## ordered Zr0.75Ti0.25O2 [No. 121]
PBEsol results
density: 5.70 g cm⁻³

## Na3Ba4SiO [No. 140]
r²SCAN+rVV10 results
magnetization M: 0.12 μ_B/atom